DFT results

* Al1 Co1 Rh1 Ti1 in I-4m2, #119: HSE06 density of states within about 0.4 eV of the Fermi level 0.243 states/eV per atom, spin polarisation near the Fermi level 98.91 %, largest spin moment on one atom 1.605 μB
* In6 Sn1 in R-3, #148: PBEsol volume 25.9 Å³/atom